## tetragonal calcium palladium germanide CaPd2Ge2 (space group I4/mmm)
DFT (PBE) results
formation energy: -0.70 eV/atom

## orthorhombic AuCuSnBi intermetallic (space group Pmm2)
DFT (PBE) results
formation energy: -0.02 eV/atom